Relaxed structures from a DFT study of O on P's site at the coherent twin boundary on (111) in BP (F-43m)

They can include metastable forms and reference structures, such as a clean host or a free molecule. Learned potentials proposed many of the starting structures, and made any amorphous part.

A guest at one site (B168OP167, charge +1), relaxed in r2SCAN:
336
Lattice="9.6231 -5.5559 0 0 11.1118 0 0 0 36.7155" pbc="T T T"
P 4.811 -2.777 1.935
P 8.019 -2.776 1.933
P 0.001 0 1.933
P 3.211 0 1.933
P 6.416 0 1.935
P 1.606 2.78 1.933
P 4.813 2.778 1.935
P 8.019 2.776 1.933
P 0.001 5.555 1.935
P 3.209 5.556 1.935
P 6.414 5.556 1.933
P 1.606 8.332 1.933
B 6.417 -3.704 2.587
B 1.607 -0.927 2.582
B 4.814 -0.926 2.592
B 8.02 -0.925 2.592
B 0.001 1.854 2.582
B 3.208 1.852 2.587
B 6.415 1.851 2.592
B 1.605 4.631 2.592
B 4.811 4.63 2.592
B 8.018 4.629 2.582
B 0.001 7.408 2.587
B 3.209 7.407 2.592
P 1.611 -0.93 4.544
P 0.001 1.859 4.544
P 8.014 4.626 4.544
P 6.41 -3.7 4.552
P 4.814 -0.926 4.556
P 8.019 -0.924 4.556
P 3.215 1.856 4.552
P 6.415 1.85 4.556
P 1.605 4.632 4.556
P 4.811 4.63 4.556
P 0.001 7.4 4.552
P 3.21 7.406 4.556
B 8.022 -4.631 5.178
B 3.212 -1.854 5.21
B 6.419 -1.852 5.216
B 1.603 0.925 5.178
B 4.812 0.924 5.216
B 8.019 0.928 5.216
B 0.001 3.708 5.21
B 3.206 3.704 5.216
B 6.413 3.702 5.21
B 1.606 6.484 5.216
B 4.813 6.48 5.216
B 0.001 9.262 5.178
P 7.997 -4.616 7.166
P 3.213 -1.855 7.171
P 6.419 -1.852 7.181
P 1.628 0.94 7.167
P 4.811 0.924 7.181
P 8.019 0.929 7.181
P 0.001 3.709 7.171
P 3.206 3.704 7.181
P 6.411 3.701 7.171
P 1.606 6.485 7.181
P 4.814 6.48 7.181
P 0.001 9.233 7.166
B 0.001 0 7.489
B 4.817 -2.78 7.838
B 8.033 -2.775 7.837
B 3.205 -0.013 7.837
B 6.416 0 7.839
B 1.592 2.781 7.837
B 4.808 2.776 7.838
B 8.011 2.788 7.837
B 6.42 5.543 7.837
B 0.001 5.561 7.838
B 3.209 5.556 7.839
B 1.614 8.344 7.837
P 4.824 -2.785 9.825
P 8.075 -2.832 9.823
P 3.134 -0.021 9.823
P 6.416 0 9.824
P 1.55 2.724 9.823
P 4.801 2.771 9.825
P 8.039 2.853 9.823
P 6.491 5.535 9.823
P 0.001 5.569 9.825
P 3.209 5.556 9.824
P 1.586 8.409 9.823
O 0.001 0 10.164
B 8.202 -4.735 10.506
B 3.218 -1.858 10.486
B 6.442 -1.884 10.488
B 1.422 0.82 10.506
B 4.772 0.92 10.488
B 8.035 0.964 10.488
B 0.001 3.715 10.486
B 3.183 3.672 10.488
B 6.407 3.698 10.486
B 1.59 6.52 10.488
B 4.853 6.476 10.488
B 0.001 9.47 10.506
P 6.423 -1.857 12.446
P 4.805 0.923 12.446
P 8.021 0.934 12.446
P 3.202 3.699 12.446
P 1.604 6.49 12.446
P 4.82 6.479 12.446
P 8.042 -4.643 12.468
P 3.209 -1.852 12.451
P 1.583 0.913 12.467
P 0.001 3.704 12.451
P 6.416 3.704 12.451
P 0.001 9.285 12.468
B 6.423 -3.708 13.093
B 1.608 -0.928 13.127
B 4.814 -0.929 13.099
B 8.022 -0.923 13.099
B 3.202 1.848 13.093
B 0.001 1.856 13.127
B 6.413 1.852 13.099
B 1.603 4.633 13.099
B 4.81 4.627 13.099
B 8.016 4.628 13.127
B 0.001 7.416 13.093
B 3.212 7.408 13.099
P 6.421 -3.707 15.065
P 1.608 -0.928 15.083
P 4.814 -0.927 15.066
P 8.021 -0.924 15.066
P 3.203 1.849 15.064
P 0.001 1.855 15.083
P 6.414 1.851 15.066
P 1.604 4.632 15.066
P 4.811 4.629 15.066
P 8.017 4.628 15.083
P 0.001 7.414 15.065
P 3.211 7.407 15.066
B 4.815 -2.78 15.716
B 8.019 -2.776 15.724
B 0.001 0 15.728
B 3.211 -0.001 15.724
B 6.416 0 15.719
B 1.605 2.78 15.724
B 4.81 2.776 15.716
B 8.018 2.776 15.724
B 0.001 5.559 15.716
B 3.209 5.556 15.719
B 6.414 5.555 15.724
B 1.606 8.332 15.724
P 4.814 -2.779 17.683
P 8.019 -2.777 17.687
P 0.001 0 17.691
P 3.21 0 17.687
P 6.416 0 17.685
P 1.606 2.779 17.687
P 4.811 2.777 17.683
P 8.02 2.776 17.687
P 0.001 5.557 17.684
P 3.209 5.556 17.685
P 6.414 5.556 17.687
P 1.605 8.332 17.687
B 8.019 -4.629 18.339
B 3.21 -1.853 18.337
B 6.416 -1.852 18.339
B 1.606 0.926 18.339
B 4.813 0.926 18.339
B 8.02 0.925 18.339
B 0.001 3.705 18.337
B 3.209 3.704 18.339
B 6.415 3.703 18.337
B 1.605 6.481 18.339
B 4.812 6.482 18.339
B 0.001 9.259 18.339
P 8.02 -4.63 20.304
P 3.209 -1.852 20.302
P 6.416 -1.852 20.303
P 1.605 0.926 20.304
P 4.813 0.926 20.303
P 8.02 0.925 20.303
P 0.001 3.705 20.302
P 3.209 3.704 20.303
P 6.416 3.704 20.302
P 1.605 6.481 20.303
P 4.812 6.482 20.303
P 0.001 9.259 20.304
B 6.416 -3.704 20.956
B 1.605 -0.926 20.955
B 4.812 -0.926 20.956
B 8.02 -0.926 20.956
B 0.001 1.852 20.955
B 3.209 1.852 20.956
B 6.416 1.852 20.956
B 1.605 4.63 20.956
B 4.812 4.63 20.956
B 8.02 4.63 20.955
B 0.001 7.407 20.956
B 3.208 7.408 20.956
P 6.416 -3.704 22.92
P 1.605 -0.926 22.92
P 4.812 -0.926 22.92
P 8.02 -0.926 22.92
P 0.001 1.852 22.92
P 3.209 1.852 22.92
P 6.416 1.852 22.92
P 1.605 4.63 22.92
P 4.812 4.63 22.92
P 8.02 4.63 22.92
P 0.001 7.408 22.92
P 3.208 7.408 22.92
B 4.812 -2.778 23.573
B 8.02 -2.778 23.573
B 0.001 0 23.572
B 3.208 0 23.573
B 6.416 0 23.573
B 1.605 2.778 23.573
B 4.812 2.778 23.573
B 8.02 2.778 23.573
B 0.001 5.556 23.573
B 3.208 5.556 23.573
B 6.416 5.556 23.573
B 1.604 8.334 23.573
P 4.812 -2.778 25.536
P 8.02 -2.778 25.536
P 0.001 0 25.535
P 3.208 0 25.536
P 6.416 0 25.536
P 1.605 2.778 25.536
P 4.812 2.778 25.536
P 8.02 2.778 25.536
P 0.001 5.556 25.536
P 3.209 5.556 25.536
P 6.416 5.556 25.536
P 1.605 8.334 25.536
B 8.02 -4.63 26.19
B 3.208 -1.852 26.19
B 6.416 -1.852 26.19
B 1.604 0.926 26.19
B 4.812 0.926 26.19
B 8.02 0.926 26.19
B 0.001 3.704 26.19
B 3.208 3.704 26.19
B 6.416 3.704 26.19
B 1.605 6.482 26.19
B 4.812 6.482 26.19
B 0.001 9.26 26.19
P 8.02 -4.63 28.177
P 3.208 -1.852 28.177
P 6.416 -1.852 28.177
P 1.604 0.926 28.177
P 4.812 0.926 28.177
P 8.02 0.926 28.177
P 0.001 3.704 28.177
P 3.208 3.704 28.177
P 6.416 3.704 28.177
P 1.604 6.482 28.177
P 4.812 6.482 28.177
P 0.001 9.26 28.177
B 4.812 -2.778 28.836
B 8.02 -2.778 28.836
B 0.001 0 28.836
B 3.208 0 28.836
B 6.416 0 28.836
B 1.605 2.778 28.836
B 4.812 2.778 28.836
B 8.02 2.778 28.836
B 0.001 5.556 28.836
B 3.208 5.556 28.836
B 6.416 5.556 28.836
B 1.605 8.334 28.836
P 4.812 -2.778 30.797
P 8.02 -2.778 30.797
P 0.001 0 30.797
P 3.208 0 30.797
P 6.416 0 30.797
P 1.605 2.778 30.797
P 4.812 2.778 30.797
P 8.02 2.778 30.797
P 0.001 5.556 30.797
P 3.208 5.556 30.797
P 6.416 5.556 30.797
P 1.604 8.334 30.797
B 6.416 -3.704 31.451
B 1.605 -0.926 31.451
B 4.812 -0.926 31.45
B 8.02 -0.926 31.45
B 0.001 1.852 31.451
B 3.208 1.852 31.451
B 6.416 1.852 31.45
B 1.605 4.63 31.45
B 4.812 4.63 31.45
B 8.02 4.63 31.451
B 0.001 7.408 31.451
B 3.208 7.408 31.45
P 6.416 -3.704 33.414
P 1.605 -0.926 33.414
P 4.812 -0.926 33.414
P 8.02 -0.926 33.413
P 0.001 1.852 33.414
P 3.209 1.852 33.414
P 6.416 1.852 33.414
P 1.605 4.63 33.414
P 4.812 4.63 33.414
P 8.02 4.63 33.414
P 0.001 7.408 33.414
P 3.208 7.408 33.413
B 8.02 -4.63 34.068
B 3.209 -1.852 34.068
B 6.416 -1.852 34.068
B 1.605 0.926 34.068
B 4.813 0.926 34.068
B 8.02 0.926 34.068
B 0.001 3.704 34.068
B 3.209 3.704 34.068
B 6.416 3.704 34.068
B 1.605 6.482 34.068
B 4.812 6.482 34.068
B 0.001 9.26 34.068
P 8.02 -4.63 36.032
P 3.209 -1.852 36.031
P 6.416 -1.852 36.031
P 1.605 0.926 36.032
P 4.813 0.926 36.031
P 8.02 0.925 36.031
P 0.001 3.704 36.031
P 3.209 3.704 36.031
P 6.416 3.704 36.031
P 1.605 6.481 36.031
P 4.812 6.482 36.031
P 0.001 9.259 36.032
B 4.813 -2.778 36.686
B 8.02 -2.777 36.685
B 0.001 0 36.685
B 3.21 0 36.685
B 6.416 0 36.687
B 1.605 2.779 36.685
B 4.812 2.778 36.687
B 8.02 2.777 36.685
B 0.001 5.556 36.686
B 3.209 5.556 36.687
B 6.415 5.556 36.685
B 1.605 8.333 36.685

A guest at one site (B168OP167, charge +1), relaxed in r2SCAN:
336
Lattice="9.6231 -5.5559 0 0 11.1118 0 0 0 36.7155" pbc="T T T"
P 4.812 -2.778 1.935
P 8.012 -2.773 1.929
P 3.213 -0.003 1.919
P 6.416 0.001 1.935
P 1.604 2.785 1.919
P 4.819 2.783 1.929
P 8.019 2.778 1.935
P -0.001 5.557 1.935
P 3.208 5.557 1.935
P 6.415 5.557 1.935
P 9.617 5.553 1.919
P 1.604 8.326 1.929
B 6.416 -3.705 2.595
B 1.604 -0.923 2.551
B 4.813 -0.926 2.59
B 8.021 -0.925 2.595
B 0.002 1.851 2.551
B 3.206 1.851 2.551
B 6.415 1.851 2.595
B 1.604 4.632 2.59
B 4.811 4.631 2.595
B 8.019 4.63 2.59
B -0.001 7.409 2.595
B 3.209 7.409 2.595
P 9.6 -3.69 4.537
P 3.231 1.866 4.537
P 1.604 10.16 4.537
P 6.416 -3.703 4.562
P 4.811 -0.925 4.554
P 8.019 -0.926 4.562
P 6.415 1.853 4.562
P 1.604 4.63 4.554
P 4.812 4.63 4.562
P 8.02 4.631 4.554
P 0.001 7.409 4.562
P 3.207 7.409 4.562
B 1.604 0.927 4.859
B 8.026 -4.634 5.214
B 3.209 -1.843 5.214
B 6.413 -1.85 5.217
B 4.806 0.922 5.214
B 8.02 0.927 5.22
B 0.008 3.701 5.214
B 3.201 3.702 5.214
B 6.418 3.706 5.217
B 1.604 6.479 5.217
B 4.812 6.483 5.22
B -0.001 9.268 5.214
P 8.097 -4.606 7.177
P 3.149 -1.796 7.177
P 6.402 -1.843 7.177
P 4.734 0.95 7.177
P 8.019 0.927 7.18
P 0.019 3.626 7.177
P 3.189 3.626 7.177
P 6.429 3.713 7.177
P 1.604 6.466 7.177
P 4.812 6.482 7.18
P 0.059 9.316 7.177
O 1.604 0.926 7.499
B 8.007 -2.77 7.835
B 4.783 -2.742 7.839
B 6.371 0.008 7.839
B 4.824 2.786 7.836
B 8.048 2.814 7.839
B 0.016 5.514 7.839
B 3.192 5.514 7.839
B 6.46 5.564 7.839
B 1.604 8.32 7.835
B 0.193 0.112 7.854
B 3.015 0.112 7.854
B 1.604 2.556 7.854
P 4.806 -2.771 9.824
P 8.015 -2.775 9.824
P 0.019 0.011 9.84
P 3.19 0.011 9.84
P 6.407 0.003 9.824
P 1.604 2.757 9.84
P 4.816 2.781 9.824
P 8.026 2.785 9.824
P 0.003 5.548 9.824
P 3.205 5.548 9.824
P 6.424 5.559 9.824
P 1.604 8.33 9.824
B 8.023 -4.625 10.483
B 9.622 -1.857 10.483
B 6.411 -1.849 10.482
B 1.604 0.927 10.528
B 4.808 0.931 10.483
B 8.019 0.927 10.474
B 3.209 3.699 10.483
B 6.42 3.707 10.482
B 1.604 6.477 10.482
B 4.812 6.482 10.474
B 0.006 9.262 10.483
B 3.202 9.262 10.483
P 8.022 -4.628 12.447
P 6.414 -1.851 12.445
P 3.206 -1.85 12.447
P 4.81 0.928 12.447
P 8.019 0.927 12.44
P 0 3.702 12.447
P 3.208 3.702 12.447
P 6.417 3.705 12.445
P 1.604 6.481 12.444
P 4.812 6.483 12.44
P 0.002 9.262 12.447
P 1.604 0.927 12.475
B 6.415 -3.703 13.096
B 9.621 -3.702 13.108
B 4.811 -0.925 13.098
B 8.019 -0.925 13.096
B 3.21 1.854 13.108
B 6.416 1.853 13.096
B 1.604 4.63 13.098
B 4.812 4.631 13.096
B 8.02 4.631 13.098
B 0 7.408 13.096
B 3.208 7.408 13.096
B 1.604 10.184 13.108
P 6.415 -3.703 15.062
P 9.622 -3.702 15.069
P 4.812 -0.925 15.063
P 8.019 -0.925 15.062
P 3.21 1.854 15.069
P 6.416 1.853 15.062
P 1.604 4.63 15.063
P 4.812 4.631 15.062
P 8.02 4.631 15.063
P 0 7.408 15.062
P 3.208 7.408 15.062
P 1.604 10.184 15.069
B 4.811 -2.778 15.715
B 8.018 -2.776 15.717
B -0.001 0 15.718
B 3.208 0 15.718
B 6.415 0.001 15.715
B 1.604 2.779 15.718
B 4.813 2.779 15.717
B 8.019 2.778 15.715
B 0 5.556 15.715
B 3.208 5.556 15.715
B 6.415 5.557 15.715
B 1.604 8.332 15.717
P 4.812 -2.777 17.68
P 8.018 -2.777 17.681
P 0 0 17.682
P 3.208 0 17.682
P 6.416 0.001 17.68
P 1.604 2.779 17.682
P 4.813 2.779 17.681
P 8.019 2.778 17.68
P 0 5.557 17.68
P 3.208 5.557 17.68
P 6.415 5.557 17.68
P 1.604 8.333 17.681
B 8.019 -4.629 18.334
B 3.208 -1.852 18.334
B 6.415 -1.851 18.334
B 1.604 0.927 18.334
B 4.812 0.927 18.334
B 8.019 0.927 18.333
B 0 3.705 18.334
B 3.208 3.705 18.334
B 6.416 3.705 18.334
B 1.604 6.482 18.334
B 4.812 6.482 18.333
B 0 9.26 18.334
P 8.019 -4.629 20.298
P 3.208 -1.852 20.298
P 6.415 -1.851 20.298
P 1.604 0.927 20.298
P 4.812 0.927 20.298
P 8.019 0.927 20.297
P 0 3.705 20.298
P 3.208 3.705 20.298
P 6.416 3.705 20.298
P 1.604 6.482 20.298
P 4.812 6.482 20.297
P 0 9.26 20.298
B 6.415 -3.703 20.951
B 1.604 -0.926 20.951
B 4.811 -0.925 20.951
B 8.019 -0.925 20.951
B 0 1.853 20.951
B 3.208 1.853 20.951
B 6.416 1.853 20.951
B 1.604 4.63 20.951
B 4.812 4.631 20.951
B 8.019 4.631 20.951
B 0 7.408 20.951
B 3.208 7.408 20.951
P 6.415 -3.703 22.915
P 1.604 -0.925 22.915
P 4.811 -0.925 22.915
P 8.019 -0.925 22.915
P 0 1.853 22.915
P 3.208 1.853 22.915
P 6.416 1.853 22.915
P 1.604 4.63 22.915
P 4.812 4.631 22.915
P 8.019 4.631 22.915
P 0 7.408 22.915
P 3.208 7.408 22.915
B 4.811 -2.777 23.568
B 8.019 -2.777 23.568
B 0 0.001 23.568
B 3.208 0.001 23.568
B 6.415 0.001 23.568
B 1.604 2.778 23.568
B 4.812 2.778 23.568
B 8.019 2.778 23.568
B 0 5.556 23.568
B 3.208 5.556 23.568
B 6.415 5.556 23.568
B 1.604 8.334 23.568
P 4.812 -2.777 25.53
P 8.019 -2.777 25.53
P 0 0.001 25.53
P 3.208 0.001 25.53
P 6.415 0.001 25.53
P 1.604 2.778 25.53
P 4.812 2.779 25.53
P 8.019 2.779 25.53
P 0 5.556 25.53
P 3.208 5.556 25.53
P 6.415 5.556 25.53
P 1.604 8.334 25.53
B 8.019 -4.629 26.185
B 3.208 -1.851 26.185
B 6.415 -1.851 26.185
B 1.604 0.926 26.186
B 4.811 0.926 26.185
B 8.019 0.926 26.185
B 0 3.704 26.185
B 3.208 3.704 26.185
B 6.415 3.704 26.185
B 1.604 6.482 26.185
B 4.811 6.482 26.185
B 0 9.26 26.185
P 8.019 -4.629 28.172
P 3.208 -1.852 28.172
P 6.415 -1.851 28.172
P 1.604 0.926 28.173
P 4.811 0.926 28.172
P 8.019 0.926 28.172
P 0 3.704 28.172
P 3.208 3.704 28.172
P 6.415 3.704 28.172
P 1.604 6.482 28.172
P 4.811 6.482 28.172
P 0 9.26 28.172
B 4.811 -2.777 28.832
B 8.019 -2.777 28.832
B 0 0 28.832
B 3.208 0.001 28.832
B 6.415 0.001 28.832
B 1.604 2.779 28.832
B 4.812 2.779 28.832
B 8.019 2.778 28.832
B 0 5.556 28.832
B 3.208 5.556 28.832
B 6.415 5.557 28.832
B 1.604 8.334 28.832
P 4.811 -2.778 30.792
P 8.019 -2.777 30.792
P 0 0 30.792
P 3.208 0 30.792
P 6.415 0.001 30.792
P 1.604 2.778 30.792
P 4.812 2.779 30.792
P 8.019 2.778 30.792
P 0 5.556 30.792
P 3.208 5.556 30.792
P 6.415 5.557 30.792
P 1.604 8.334 30.792
B 6.415 -3.703 31.446
B 1.604 -0.926 31.446
B 4.812 -0.926 31.446
B 8.019 -0.925 31.446
B 0 1.853 31.446
B 3.208 1.853 31.446
B 6.416 1.853 31.446
B 1.604 4.631 31.446
B 4.812 4.631 31.446
B 8.019 4.63 31.446
B 0 7.408 31.446
B 3.208 7.408 31.446
P 6.414 -3.703 33.409
P 1.604 -0.926 33.409
P 4.812 -0.926 33.409
P 8.018 -0.925 33.409
P -0.001 1.853 33.409
P 3.208 1.853 33.409
P 6.416 1.853 33.409
P 1.604 4.631 33.409
P 4.812 4.631 33.409
P 8.019 4.63 33.409
P 0 7.407 33.409
P 3.208 7.407 33.409
B 8.018 -4.629 34.063
B 3.208 -1.853 34.063
B 6.415 -1.851 34.064
B 1.604 0.926 34.062
B 4.813 0.927 34.063
B 8.019 0.927 34.065
B -0.001 3.705 34.063
B 3.209 3.705 34.063
B 6.415 3.704 34.064
B 1.604 6.482 34.064
B 4.812 6.482 34.065
B 0 9.259 34.063
P 8.017 -4.629 36.025
P 6.414 -1.851 36.028
P 9.621 -1.849 36.025
P 1.604 0.926 36.025
P 4.814 0.927 36.026
P 8.019 0.926 36.029
P 3.21 3.707 36.026
P 6.417 3.705 36.028
P 1.604 6.481 36.028
P 4.812 6.482 36.029
P -0.001 9.258 36.025
P 3.209 9.258 36.025
B 4.812 -2.778 36.686
B 8.019 -2.777 36.68
B 3.21 -0.001 36.673
B 6.416 0.001 36.686
B 1.604 2.781 36.673
B 4.812 2.779 36.68
B 8.019 2.778 36.686
B 0 5.557 36.686
B 3.208 5.557 36.686
B 6.415 5.557 36.686
B 9.621 5.555 36.673
B 1.604 8.334 36.68

A guest at one site (B168OP167, charge +1), relaxed in r2SCAN:
336
Lattice="9.6231 -5.5559 0 0 11.1118 0 0 0 36.7155" pbc="T T T"
P 4.826 -2.77 1.944
P 6.429 0.007 1.943
P 4.825 2.786 1.949
P 8.034 2.787 1.941
P 0.013 5.565 1.944
P 3.22 5.565 1.943
P 6.43 5.565 1.941
P 8.045 -2.776 1.967
P 0.017 0.01 1.955
P 3.22 0.011 1.952
P 1.619 2.784 1.952
P 1.618 8.356 1.967
B 6.431 -3.697 2.601
B 1.617 -0.889 2.637
B 4.824 -0.918 2.599
B 8.034 -0.918 2.601
B 0.038 1.846 2.637
B 3.217 1.858 2.607
B 6.433 1.86 2.595
B 1.617 4.638 2.599
B 4.827 4.642 2.595
B 8.034 4.639 2.597
B 0.013 7.419 2.601
B 3.221 7.417 2.601
P 6.428 -3.694 4.561
P 1.623 -0.887 4.633
P 4.823 -0.917 4.558
P 8.03 -0.919 4.559
P 0.043 1.85 4.633
P 3.239 1.871 4.577
P 6.438 1.861 4.554
P 1.617 4.637 4.558
P 4.83 4.646 4.554
P 8.03 4.636 4.558
P 0.014 7.415 4.561
P 3.219 7.415 4.559
B 8.032 -4.63 5.216
B 3.217 -1.849 5.213
B 6.425 -1.844 5.214
B 4.841 0.939 5.203
B 8.034 0.931 5.216
B 0.007 3.711 5.213
B 3.233 3.724 5.203
B 6.428 3.712 5.212
B 1.615 6.487 5.214
B 4.823 6.493 5.216
B 0.006 9.271 5.216
B 1.688 0.975 5.406
O 1.887 1.09 7.074
P 3.158 -1.789 7.158
P 6.41 -1.849 7.171
P 4.813 0.949 7.153
P 8.025 0.897 7.173
P 0.029 3.63 7.158
P 3.228 3.695 7.153
P 6.417 3.705 7.171
P 9.622 3.675 7.165
P 1.603 6.476 7.171
P 4.789 6.502 7.173
P 7.993 6.496 7.165
B 3.097 0.152 7.722
B 1.68 2.607 7.722
B 8.015 -2.783 7.84
B 4.784 -2.736 7.836
B 6.399 -0.007 7.836
B 4.824 2.786 7.825
B 0.022 5.512 7.836
B 3.194 5.546 7.836
B 1.597 8.333 7.84
B 7.999 2.757 7.851
B 9.331 5.388 7.949
B 6.387 5.55 7.851
P 8.002 -2.783 9.82
P 3.161 0.023 9.755
P 6.392 -0.01 9.816
P 9.613 -0.017 9.815
P 1.6 2.727 9.754
P 4.807 2.776 9.809
P 8.001 2.758 9.83
P 3.187 5.542 9.816
P 9.569 5.525 9.85
P 6.388 5.551 9.83
P 1.59 8.322 9.82
P 4.792 8.335 9.815
B 9.621 -1.875 10.449
B 3.186 9.27 10.449
B 6.395 -1.859 10.478
B 1.579 0.912 10.462
B 4.782 0.923 10.454
B 8.001 0.906 10.477
B 3.19 3.68 10.454
B 6.402 3.697 10.483
B 9.606 3.671 10.495
B 1.588 6.469 10.478
B 4.785 6.477 10.477
B 7.982 6.484 10.495
P 6.399 -1.86 12.438
P 9.618 -1.868 12.423
P 1.578 0.912 12.433
P 4.788 0.916 12.424
P 8.003 0.912 12.438
P 3.187 3.689 12.424
P 6.399 3.695 12.441
P 1.588 6.473 12.438
P 4.791 6.476 12.438
P 3.19 9.264 12.423
P 9.606 3.69 12.452
P 7.998 6.475 12.452
B 9.606 -3.713 13.092
B 4.794 -0.931 13.086
B 8.009 -0.94 13.083
B 3.187 1.841 13.082
B 6.396 1.84 13.084
B 9.606 1.837 13.096
B 1.59 4.618 13.086
B 4.791 4.62 13.084
B 8.001 4.62 13.097
B 3.19 7.407 13.083
B 6.393 7.402 13.096
B 1.587 10.176 13.092
P 9.61 -3.711 15.058
P 4.797 -0.932 15.053
P 8.009 -0.937 15.052
P 3.191 1.843 15.052
P 6.399 1.842 15.052
P 9.609 1.842 15.059
P 1.591 4.621 15.053
P 4.794 4.621 15.052
P 8.004 4.622 15.061
P 3.193 7.405 15.052
P 6.399 7.401 15.059
P 1.59 10.179 15.058
B 8.005 -2.786 15.71
B 3.194 -0.007 15.709
B 6.403 -0.009 15.705
B 9.61 -0.01 15.71
B 1.59 2.77 15.709
B 4.796 2.769 15.705
B 8.004 2.769 15.709
B 6.399 5.548 15.709
B 9.609 5.549 15.711
B 3.193 5.55 15.705
B 1.589 8.327 15.71
B 4.796 8.329 15.71
P 8.008 -2.784 17.676
P 3.197 -0.006 17.676
P 6.405 -0.007 17.674
P 9.612 -0.007 17.676
P 1.593 2.772 17.676
P 4.799 2.771 17.673
P 8.007 2.771 17.676
P 6.403 5.55 17.676
P 3.196 5.551 17.674
P 9.612 5.55 17.677
P 1.592 8.328 17.676
P 4.8 8.329 17.676
B 6.404 -1.858 18.329
B 9.612 -1.858 18.33
B 1.593 0.92 18.33
B 4.801 0.92 18.328
B 8.008 0.919 18.329
B 3.197 3.699 18.328
B 6.403 3.698 18.329
B 9.612 3.698 18.329
B 1.593 6.476 18.329
B 4.8 6.477 18.329
B 8.008 6.476 18.329
B 3.196 9.255 18.33
P 6.407 -1.856 20.296
P 9.615 -1.856 20.296
P 1.596 0.922 20.296
P 4.804 0.922 20.295
P 8.011 0.921 20.296
P 3.2 3.7 20.295
P 6.407 3.699 20.295
P 9.615 3.7 20.296
P 1.596 6.478 20.296
P 4.803 6.478 20.296
P 8.011 6.478 20.296
P 3.199 9.256 20.296
B 9.615 -3.708 20.95
B 4.804 -0.93 20.95
B 8.012 -0.93 20.95
B 3.2 1.848 20.949
B 6.408 1.848 20.95
B 9.615 1.848 20.95
B 1.596 4.626 20.95
B 4.804 4.626 20.95
B 8.011 4.626 20.95
B 3.2 7.404 20.95
B 6.407 7.404 20.95
B 1.596 10.182 20.95
P 9.618 -3.706 22.916
P 4.807 -0.928 22.916
P 8.014 -0.928 22.916
P 3.203 1.85 22.916
P 6.41 1.85 22.916
P 9.618 1.85 22.916
P 1.599 4.628 22.916
P 4.807 4.628 22.916
P 8.014 4.628 22.916
P 3.203 7.406 22.916
P 6.41 7.406 22.916
P 1.599 10.184 22.916
B 8.015 -2.78 23.57
B 3.203 -0.002 23.57
B 6.411 -0.002 23.57
B 9.619 -0.002 23.57
B 1.599 2.776 23.57
B 4.807 2.776 23.57
B 8.015 2.776 23.57
B 3.203 5.554 23.57
B 6.411 5.554 23.57
B 9.618 5.554 23.57
B 1.599 8.332 23.57
B 4.807 8.332 23.57
P 8.018 -2.778 25.535
P 3.206 0 25.535
P 6.414 0 25.535
P 9.621 0 25.535
P 1.602 2.777 25.535
P 4.81 2.778 25.535
P 8.018 2.777 25.535
P 3.206 5.556 25.535
P 6.414 5.555 25.535
P 9.621 5.555 25.535
P 1.602 8.333 25.535
P 4.81 8.333 25.535
B 8.018 -4.63 26.191
B 3.206 -1.852 26.191
B 6.414 -1.852 26.191
B 9.622 -1.852 26.191
B 1.603 0.926 26.191
B 4.81 0.926 26.191
B 8.018 0.926 26.191
B 3.206 3.704 26.191
B 6.414 3.704 26.191
B 9.622 3.704 26.191
B 1.603 6.482 26.191
B 4.81 6.482 26.191
P 8.021 -4.628 28.18
P 3.21 -1.85 28.18
P 6.417 -1.85 28.18
P 1.606 0.928 28.18
P 4.814 0.928 28.18
P 8.021 0.928 28.18
P 0.002 3.706 28.18
P 3.21 3.706 28.18
P 6.417 3.706 28.18
P 1.606 6.484 28.18
P 4.813 6.484 28.18
P 0.002 9.262 28.18
B 4.814 -2.776 28.84
B 8.022 -2.776 28.84
B 0.003 0.002 28.84
B 3.211 0.002 28.84
B 6.418 0.002 28.84
B 1.606 2.78 28.84
B 4.814 2.78 28.84
B 8.022 2.78 28.84
B 0.003 5.558 28.84
B 3.21 5.558 28.84
B 6.418 5.558 28.84
B 1.606 8.336 28.84
P 4.817 -2.775 30.803
P 8.025 -2.775 30.802
P 0.005 0.004 30.802
P 3.213 0.003 30.803
P 6.421 0.003 30.803
P 1.609 2.782 30.803
P 4.817 2.781 30.802
P 8.024 2.782 30.803
P 0.005 5.56 30.803
P 3.213 5.56 30.803
P 6.421 5.559 30.803
P 1.609 8.338 30.802
B 6.422 -3.7 31.458
B 1.61 -0.922 31.457
B 4.818 -0.923 31.459
B 8.025 -0.922 31.458
B 0.006 1.856 31.457
B 3.213 1.856 31.457
B 6.421 1.856 31.457
B 1.609 4.635 31.459
B 4.817 4.634 31.457
B 8.025 4.634 31.458
B 0.006 7.412 31.458
B 3.213 7.412 31.458
P 6.425 -3.699 33.423
P 1.613 -0.92 33.422
P 4.821 -0.922 33.425
P 8.028 -0.921 33.423
P 0.009 1.857 33.422
P 3.216 1.857 33.422
P 6.423 1.857 33.422
P 1.612 4.637 33.425
P 4.819 4.635 33.422
P 8.028 4.635 33.423
P 0.008 7.414 33.423
P 3.216 7.414 33.423
B 8.03 -4.624 34.079
B 3.216 -1.846 34.079
B 6.427 -1.848 34.081
B 1.613 0.932 34.078
B 4.82 0.931 34.079
B 8.028 0.932 34.077
B 0.009 3.709 34.079
B 3.216 3.709 34.079
B 6.424 3.709 34.078
B 1.613 6.491 34.081
B 4.82 6.488 34.077
B 0.01 9.267 34.079
P 8.033 -4.623 36.044
P 3.219 -1.844 36.045
P 6.431 -1.848 36.048
P 1.615 0.933 36.043
P 4.822 0.932 36.043
P 8.03 0.933 36.041
P 0.013 3.71 36.045
P 3.218 3.71 36.043
P 6.426 3.71 36.042
P 1.615 6.494 36.048
P 4.823 6.489 36.041
P 0.012 9.269 36.044
B 4.824 -2.771 36.698
B 8.039 -2.775 36.709
B 0.014 0.009 36.703
B 3.217 0.008 36.701
B 6.428 0.006 36.697
B 1.615 2.783 36.701
B 4.821 2.784 36.699
B 8.032 2.786 36.695
B 0.012 5.564 36.698
B 3.219 5.564 36.697
B 6.428 5.564 36.695
B 1.616 8.351 36.709
